First-principles data

## Ga<sub>2</sub>Al<sub>3</sub>P<sub>5</sub> [Cm]
GGA-PBEsol results
volume: 20 Å³/atom

## NaRb<sub>2</sub>TlBr<sub>6</sub> [R-3], using the NaRb<sub>2</sub>TlCl<sub>6</sub> cell parameters
r2SCAN+rVV10 results
theoretical smallest direct gap: 2.042 eV

## SnSiGe<sub>2</sub> [Fmm2], (010) in-plane biaxial strain of +4.5%
GGA-PBEsol results
volume: 27 Å³/atom

## AgNiZn<sub>2</sub> [P4/mmm], using the RhNiZn<sub>2</sub> cell parameters
SOGGA results
density of states within about 0.2 eV of the Fermi level: 0.405 states/eV per atom
mean Fermi velocity: 7.430 10⁵ m/s
largest spin moment on one atom: 0.000 μB

## HfZrIn [P4/nmm]
r2SCAN+SOC results
density of states within about 0.2 eV of the Fermi level: 0.823 states/eV per atom

## Al<sub>3</sub>Se<sub>2</sub>S<sub>2</sub> [C2/m]
PET-OMat-S (machine-learned potential) results
elastic Debye temperature: 402.1 K

## FeB [Cmcm]
r²SCAN results
remark: without LO-TO splitting
top optical phonon: 818 cm-1

## Cu<sub>2</sub>CdSiSeTe<sub>3</sub> [Cm]
LDA results
volume: 26 Å³/atom

## CuAg<sub>2</sub>In [I4/mmm]
TM results
volume: 16 Å³/atom

## ScTaO<sub>4</sub> [I4<sub>1</sub>/a]
r2SCAN+D3(BJ)-ATM results
lowest optical phonon at the zone centre (negative if imaginary): 79.12 cm⁻¹
mean electronic relative permittivity: 4.925
long-wavelength refractive index (mean over directions): 2.219
birefringence (extraordinary less ordinary index): -0.104

## HfSnO<sub>4</sub> [P2<sub>1</sub>/c]
PET-OMAD-S (machine-learned potential) results
remark: without LO-TO splitting
top optical phonon: 752 cm-1

## NaLi2LaP2 [P-3m1]
r²SCAN results
density: 3.451 g/cm³
mean distance to the nearest neighbour: 2.686 Å
lattice constant a: 4.319 Å
lattice constant c: 7.079 Å
mean distance from the P site to its 10 nearest neighbours: 2.893 Å